DFT results

Compound  Symmetry  Case  Theory  Electron affinity χ [eV]
ordered Mg₀.₄Zn₀.₆S₀.₂Se₀.₈  No. 160  (112̄0) slab, slab thickness = 4.0 Å  r²SCAN  3.23